First-principles data

formula, space group, system, functional, remark, result
β-Ga2O3, C2/m, "C on O's site next to F on O's site, charge 0, spin 1/2, on the O site with 3 Ga at a mean 1.91 Å and the O site with 3 Ga at a mean 1.87 Å, about C1 symmetry, nucleus: Ga with 3 O at 1.87 to 1.91 Å and 1 C at 1.89 Å, 1.89 Å from the atom with the most spin", DFT-HSE06, this charge is never the stable one, ⁶⁹Ga quadrupolar coupling constant CQ -42.3 MHz; ηQ 0.35; net spin within the atom's Voronoi cell 0.013 electrons; atomic s spin population ρs (PAW sphere) -0.009 electrons; p-orbital spin population in the atom's PAW sphere -0.002 electrons; d-projected spin magnetization within the atom's PAW sphere 0.014 electrons
antipolar orthorhombic ZrO2 (space group Pbca) in which aluminum substitutes for 6.25% of the cations and fluorine for 3.12% of the anions, -, "σ = 0, single SQS configuration, Zr30Al2O62F2", DFT-r2SCAN, not checked against measurements, "pseudocubic lattice parameter, shortest axis 5.034 angstrom; intermediate pseudocubic lattice parameter 5.088 angstrom; maximum pseudocubic lattice parameter 5.234 angstrom"
the reactant complex of the gas-phase reaction Hf(CH3O)(MeCp)2(CH3) + SiH3NHSiH3 → Hf(N(SiH3)2)(CH3O)(MeCp)(CH3) + MeCpH, -, singlet; second reactant: a molecular model of an imide bridge; surface modeled: silicon nitride; MeCpH: 1-methylcyclopentadiene, r²SCAN-D4//ωB97X-D3(BJ), not checked against measurements, 298 K enthalpy referenced to the isolated reactants -29.5 kJ/mol
the gas-phase reaction PH2(tBu) + HF → PH(tBu)F + H2, -, -, transition-state theory on ωB97M(2)//PBE0-D3(BJ), not checked against measurements; the barrier from the reactants' complex may be much higher, "log10(k_obs/s⁻¹) under pseudo-first-order conditions, 100 Pa co-reactant, 200 °C -23.7; log10(k_obs/s⁻¹) under pseudo-first-order conditions, 100 Pa co-reactant, 300 °C -19.1; log10(k_obs/s⁻¹) under pseudo-first-order conditions, 100 Pa co-reactant, 400 °C -15.8"
reaction GeI(g) + e⁻ → Ge⁺(g) + I⁻(g) + e⁻, -, -, CCSD(T)//ωB97X-D3(BJ), not checked against measurements, thermodynamic threshold (T = 0 K) 7.63 eV
hydroxylated α-Al2O3(0001) slab carrying 15.3 bridging OH groups per square nanometer of surface, -, "surface O atom (bonded to H and Al, and to Al of the adsorbate; donating an H bond to O; 0.2 Å above the adsorbate-free surface's top heavy atom) beside the adsorbed product of the step O-AlEt2* + H2O → O-AlEt(OH)* + C2H6 (earlier: AlEt3 monomer binds at O-H and loses Et as C2H6), surface coverage 0.73 nm⁻²", HSE06 ΔSCF on r²SCAN+rVV10 geometries, "its lab check passed, but had no case like this; the product may have lower forms", "O 1s core ionization energy (relative to the vacuum level of the surface with no adsorbate, calibrated using one experimental peak) 536.15 eV; EB(O 1s) − EB(substrate O 1s) 1.99 eV"
interstitial P at the Σ7 (321)[-111] symmetric tilt grain boundary in bcc W, -, "one P atom per 0.38 nm² of boundary, pulled along its normal at 0 K with the lateral lattice held, 60-site bicrystal 5.5 Å across at its narrowest with boundaries 13 Å apart", DFT-PBEsol, not checked against measurements; too small to tell from the scatter between runs, relative difference in ideal tensile strength (segregated minus clean boundary) -5.5 %
TiSi2, "Fddd, orthorhombic", "C54, lattice parameters ordered b < a < c", DFT-r2SCAN, -, Bader charge of Si (on the site beside 5 Si and 5 Ti) -0.61 e; Bader charge of Ti (on the site beside 10 Si) 1.22 e
one F adatom on the S-terminated face of free-standing Janus MoSSe monolayer (2H phase), -, -, DFT-HSE06, "such sites, shapes and spins missed their lab check", "elevation of the fluorine atom above the sheet's outer plane of atoms with charge 0 1.64 angstrom; F Bader charge, charge state 0 -0.57 e; N_↑ − N_↓ (q = -1) 0.0 Bohr magnetons; shortest F–S interatomic distance at charge -1 2.46 angstrom; elevation of the fluorine atom above the sheet's outer plane of atoms with charge -1 1.66 angstrom; F Bader charge, charge state -1 -0.75 e"
a-In-Zn-O (cation ratio In:Zn = 1:5), -, "Zn atom (bonded to 4 O; 3.19 Å from the defect) at an O vacancy (charge 0; the missing O was bonded to 4 Zn; nearest metals Zn at 1.5 Å, Zn at 1.8 Å, Zn at 2.0 Å, Zn at 2.4 Å and Zn at 3.2 Å)", HSE06 on r²SCAN geometries, such values missed their lab check; a learned potential made the glass, C_Q (e²qQ/h) of ⁶⁷Zn 15.0 MHz
low-density amorphous structure of InGaZnO4 at 5.24 grams per cubic centimetre, -, "Zn atom (bonded to 5 O at 1.92 to 2.26 Å), melt-quench model no. 2, without defects", HSE06 on r²SCAN geometries, such values missed their lab check; a learned potential made the glass, C_Q (e²qQ/h) of ⁶⁷Zn -14.0 MHz
gas-phase reaction Al3H3(CH3)6 → 3 AlH(CH3)2, -, -, ωB97M-V//PBE0-D3(BJ), not checked against measurements, 298 K dissociation enthalpy 235.9 kJ/mol
amorphous Si3N4 with 4.3 NH2 and 4.3 NH per nm², -, "reaction N-H* + PH2(tBu) → N-PH2* + isobutane (PH2(tBu) = (tert-butyl)phosphine), 1.16 nm² cell, gas at 10 Pa", transition-state theory on HSE06-D3(BJ)//r²SCAN+rVV10, r2SCAN+rVV10 missed its lab check on sticking probabilities; its edge-sharing tetrahedra may be unusually reactive; one patch of a glass that a learned potential made; the slab has a lower form; with estimated vibrations, "log10 of the net turnover frequency in s⁻¹ at 150 °C, neglecting competing reactions -27.1; log10 of the net turnover frequency in s⁻¹ at 250 °C, neglecting competing reactions -22.0; log10 of the net turnover frequency in s⁻¹ at 350 °C, neglecting competing reactions -18.6; log10 of the net turnover frequency in s⁻¹ at 450 °C, neglecting competing reactions -16.1"
Si-terminated TiSi(210) (lattice constants b < c < a) with adsorbed CH3CH2CHC, -, -, r²SCAN+rVV10//rev-vdW-DF2, the same calculation in rev-vdW-DF2 missed its lab check, formation energy relative to CH4(g) and H2(g) 3.71 eV
gas-phase reaction CH2C(OH)CHCO → CH2C(O)CHCO + H, -, -, r²SCAN+rVV10//PBE0-D3(BJ), not checked against measurements, reaction enthalpy at 298 K 315.5 kJ/mol
Sn_W with an adjacent S vacancy in freestanding single-layer 2H-WS2, -, -, rev-vdW-DF2, such values missed their lab check, charge-state transition level (+1/0) referenced to the VBM 0.05 eV; charge-state transition level (+1/0) under the CBM 1.82 eV; absolute (+1/0) transition level (vacuum level = 0) -5.88 eV; charge-state transition level (0/−1) referenced to the VBM 0.93 eV; charge-state transition level (0/−1) under the CBM 0.93 eV; absolute (0/-1) transition level (vacuum level = 0) -5.00 eV
gas-phase dissociation AuMe(CNMe) → Au(CNMe) + CH3, -, CNMe: methyl isocyanide, CCSD(T)//ωB97X-D3(BJ), not checked against measurements, bond dissociation energy at 0 K 3.48 eV
gaseous Co(NMe2), -, name: (dimethylamido)cobalt, PBE0-D3(BJ)//ωB97X-D3(BJ), not checked against measurements, vertical electron detachment energy of the anion 1.11 eV
Heusler ScNi2Ga, -, r2SCAN-optimized geometry, LAK, -, Sharvin conductance per unit area through the (001) plane 0.743 ×10¹⁵ S/m²; Sharvin conductance per unit area through the (110) plane 0.859 ×10¹⁵ S/m²; Sharvin conductance per unit area through the (111) plane 0.932 ×10¹⁵ S/m²
gaseous bis(ethylcyclopentadienyl)magnesium (Mg(EtCp)2), -, "C atom (bonded to H, 2 C and Mg; C-C 1.42 Å, C-Mg 2.31 Å; one of 4 alike), isolated molecular species", PBEsol ΔSCF on r²SCAN+rVV10 geometries, "its lab check passed, but lacked some of these elements", C 1s core-electron binding energy (CEBE) relative to vacuum after calibration to a single measured line 289.82 eV; C 1s binding energy shift relative to C bonded to 4 H in gas-phase CH4 -1.02 eV
a-Ga-Zn-O (cation ratio Ga:Zn = 5:1), -, "O atom (neighbours Ga at 1.83 Å (which has 3 O), Ga at 1.87 Å (4 O), Zn at 1.89 Å (4 O); 3.31 Å from the defect) at an O vacancy (charge +1; the missing O was bonded to 3 Ga and 1 Zn; nearest metals Ga at 1.6 Å, Zn at 2.2 Å, Ga at 2.5 Å, Ga at 2.5 Å and Ga at 3.2 Å)", HSE06 on r²SCAN geometries, a learned potential made the glass; this form is never the stable one in HSE06, s contribution to the local spin moment in the PAW sphere 0.006 electrons; p-orbital spin population in the atom's PAW sphere 0.052 electrons
aqueous HO2⁻ etch step that breaks the Si-O bond of the SiO2 model cluster Si(OH)F2-OSiH3 but not the etchant's O-O bond, -, "extra explicit waters: 3, etchant: 1 M, mechanism: associative", ωB97M-V/SMD//B3LYP-D4, this method missed its lab check, "electronic energy of the entrance-channel complex relative to the separated-reactant asymptote -93.9 kJ/mol; electronic energy of TS1 (Si–O bond formation) relative to the isolated reactants -50.7 kJ/mol; ΔEel (separated reactants → INT1 adduct) -113.4 kJ/mol; relative electronic energy of TS2 (Si–O bond forming, separated reactants = 0) -73.5 kJ/mol; Eel(INT2, adduct) − Eel(separated reactants) -84.3 kJ/mol; ΔE(TS3) vs. separated reactants (2 H transfers) -41.2 kJ/mol"
gaseous CaH, -, name: calcium monohydride, ωB97M-V//ωB97X-D3(BJ), -, energy change of the cation on relaxation from the neutral geometry -0.05 eV; negative-ion energy change on relaxing from the neutral's geometry -0.03 eV
reaction Rh(acac)(CO)2* + O* → Rh(acac)(CO)* + CO2* on Rh(111) precovered with 7.6 O per nm², -, "1.57 nm² cell, acac: acetylacetonate", rev-vdW-DF2, "the layer rearranges into a higher form than its reference, and a lower one may exist; the search may have missed a lower arrangement of the layer; the barrier may be too low, as DFT didn't follow the whole path; DFT didn't follow the whole path", "length of the breaking Rh-C bond in the transition state 1.96 angstrom; carbon-oxygen distance in the activated complex (bond being formed) 1.68 angstrom; ν‡ (magnitude of the imaginary frequency, fixed slab) 397 cm⁻¹; net Bader charge on the adsorbate in the activated complex -0.52 e; ZPE difference between transition state and initial state -0.04 eV"
wurtzite GaN, "P6_3mc, hexagonal", "yttrium substituting for gallium, neutral defect, directionally averaged", r²SCAN + T-matrix and Boltzmann transport, this method missed its lab check, "κph (T = 300 K, n_def = 1 × 10¹⁷ cm⁻³) 240 W m⁻¹ K⁻¹; κph (T = 300 K, n_def = 1 × 10¹⁸ cm⁻³) 236 W m⁻¹ K⁻¹; lattice thermal conductivity at 300 K for a defect concentration of 1 × 10¹⁹ cm⁻³ 208 W m⁻¹ K⁻¹; kph (300 K, defect conc. 1e20 cm⁻³) 124 W m⁻¹ K⁻¹; kL (300 K, defect conc. 1e21 cm⁻³) 43.4 W m⁻¹ K⁻¹"
atomic silicon adsorbed on the Si-terminated (110) surface of RhSi in the B20 structure, -, ideal surface with the energetically preferred termination, RPBE + transition-state theory with r²SCAN vibrations, the same calculation in r2SCAN missed its lab check on pure metals' adatoms, "log₁₀(D∥ / cm² s⁻¹) of the defect at 300 °C, parallel to [001] -7.5; log10 of the surface diffusion coefficient for mass transport times layer thickness, δD_s in cm³/s, at 100 °C along [001] for the stoichiometric crystal -27.1; log10 of the surface diffusion coefficient for mass transport times layer thickness, δD_s in cm³/s, at 300 °C along [001] for the stoichiometric crystal -20.7; log10 of the surface diffusion coefficient for mass transport times layer thickness, δD_s in cm³/s, at 400 °C along [001] for the stoichiometric crystal -19.0"
gas-phase reaction TaF5(NMe3) → TaF5 + NMe3, -, -, a collision-limit estimate on CCSD(T)//PBE0-D3(BJ), not checked against measurements, upper-limit estimate of log10(k∞ / s⁻¹) at T = 200 °C 1.6; upper-limit estimate of log10(k∞ / s⁻¹) at T = 300 °C 4.4; upper-limit estimate of log10(k∞ / s⁻¹) at T = 400 °C 6.4
TiC, "Fm-3m, cubic", silver substituting for carbon, RPBE on r²SCAN geometries, not checked against measurements, "E_sol(Ag), μ_Ag = E_bulk(Ag), μC = E(diamond) 4.96 eV"
reaction Al(N(CH3)2)(EtCp)* → Al(N(CH3)2)* + (EtCp)* on Al/Co-terminated CoAl(110), -, -, harmonic transition-state theory on r²SCAN+rVV10//rev-vdW-DF2, the same calculation in rev-vdW-DF2 missed its lab check on barriers; the program warned about an electronic state; the slab's lower magnetic state isn't used, "log₁₀ of the forward rate constant kf (s⁻¹) at 200 °C 7.6; log₁₀ of the forward rate constant kf (s⁻¹) at 300 °C 8.8; log₁₀ of the forward rate constant kf (s⁻¹) at 400 °C 9.6; log10 of the reverse rate coefficient in s⁻¹ per surface site at 300 °C, for unit coverages of the reacting species 7.2"
Ru(acac)2(CO)2 adsorbed on Ru(0001) precovered with 7.5 H per nm², -, "1.59 nm² cell, acac: acetylacetonate", rev-vdW-DF2, -, "shortest Ru_ads–Ru_surf distance 2.97 angstrom; shortest C-Ru distance (adsorbate C, surface Ru) 1.93 angstrom; shortest O-Ru distance (adsorbate O, surface Ru) 2.06 angstrom; longest carbon-carbon bond length in the adsorbate 1.52 angstrom; longest Ru-O bond length in the adsorbate 2.15 angstrom; longest C-O bond length in the adsorbate 1.41 angstrom"
HfF4 on Co(0001) with every fcc hollow filled by H, -, "molecular adsorbate, areal density 1.19 nm⁻²", r²SCAN+rVV10, -, shortest adsorbate–surface Hf–H distance 2.74 angstrom; largest-magnitude change in Hf-F bond length on adsorption (signed) 0.010 angstrom
gas-phase dissociation Ga(OiPr) → Ga + OiPr, -, -, CCSD(T)//ωB97X-D3(BJ), not checked against measurements, bond dissociation energy at 0 K 4.24 eV